First-principles data

Within MACE-MPA-0+D3(BJ) (machine-learned potential), fluorite TiO2 (Fm-3m, No. 225) is found to have a bulk modulus of 256 GPa. Measurements on TiO2 (phase not stated) find a bulk modulus of 215 GPa. Al4TeSe2S (P3m1) was studied in r²SCAN+rVV10, where its elastic constant C33 equals 31.74 GPa, its elastic constant C44 equals 8.24 GPa and its Poisson's ratio (Hill average) equals 0.248. Within HSE06@PBE, InGa3Al2Sb6 (Cm) is found to have a theoretical band gap of 0.82 eV. Within PET-OMat-S (machine-learned potential), NaP2BiSe6 (P21, No. 4) is found to have an energy of formation of -0.35 eV per atom. Within DFT (PBE), Na2ZnVO4 (P-6m2, No. 187) is found to have an energy of formation of -1.65 eV per atom. TiNbCo4 (F-43m) was studied in DFT (PBEsol), where its net moment equals 0.13 μB per atom. Within optB88-vdW, LaAlSi (I41md, No. 109) (lattice parameters set to LaAlGe values) (remark: doubtful) is found to have a density of states within about 0.2 eV of the Fermi level of 0.240 states/eV per atom. RuRh (P2/m, No. 10) (+2.25% biaxial strain parallel to (010), zero out-of-plane strain) was studied in PET-OMAD-S (machine-learned potential), where its energy relative to the unstrained cell equals 29.20 meV/atom and its mean in-plane stress, positive in tension equals 14.53 GPa. TaVN2 (Pmm2) (-3% uniaxial strain along [100]) was studied in PET-OMAD-S (machine-learned potential), where its volume equals 9.4 Å³ per atom. Ge2Sc2Te5 (P3m1, No. 156) was studied in PET-OMat-S (machine-learned potential) (remark: doubtful: it includes the strain energy of another functional's geometry), where its energy relative to the P-3m1 order with 29% unlike pairs equals -5.715 meV/atom. Within SCAN, ScBi2AlO6 (R3, No. 146) (biaxial ε∥ = +3%, (0001) plane) is found to have a mean electron mass of 0.53 electron masses. Within DFT (PBE), Li2ZnCdP2 (P-4m2, No. 115) ([100] axis strained uniaxially by -1%) is found to have a lattice constant c of 5.963 Å, a density of 4.038 g/cm³, a mean distance to the nearest neighbour of 2.541 Å, a shortest distance from Zn to its first shell of neighbours of 2.497 Å, a longest distance from Zn to its first shell of neighbours of 2.515 Å and a mean transverse strain of 0.207 %.